Simulation summary

Formula & Space group & Case & measured & Theory & Remark & Calculated band-gap energy [eV] \\
\hline
InSb3Se2Te4 & R3m & - & - & PBE+D3(BJ) & - & 0.00 \\
ZnIn2O4 (zinc indium oxide) & Pnma & at 1.5 GPa & - & HSE06@PBE & - & 2.16 \\
Pb4SSeTe2 & Pmmm & - & - & r²SCAN+rVV10 & - & 0.38 \\
HfCoIr2Si4 & Pm & +1.5% biaxial strain in the (001) plane & - & DFT (PBE) & - & 0.00 \\
orthorhombic BaTiO3 & - & +4.5% [100] uniaxial strain & unstrained BaTiO3 (perovskite, P4mm): band gap 3.3 eV (approximate) & GW (G0W0@PBE) & - & 3.61 \\
intermetallic BaRhAgIn2 & I4mm & - & - & DFT (PBEsol) & - & 0.00 \\
Hf3TiSe8 (hafnium titanium selenide) & - & isolated sheet & - & rev-vdW-DF2 & - & 0.19 \\
LiV2O4 spinel & - & Imma symmetry before relaxation & - & DFT (PBE) & - & 0.00 \\
HfZrMo2C4 (hafnium zirconium molybdenum carbide) & C2/m & - & - & DFT-LDA & - & 0.00 \\
In3P2As & Imm2 & - & - & GW (G0W0@PBE) & - & 0.81 \\
MgHgTe2 (magnesium mercury telluride) & R-3m & - & - & DFT (r2SCAN) & - & 0.00 \\
Na4CuPdF8 (sodium copper palladium fluoride) & P-1 & ε_biax = +1.6% in the (100) plane & - & vdW-DF-cx & doubtful: the gap is so narrow that the bands may be crossed or inverted & 0.07 \\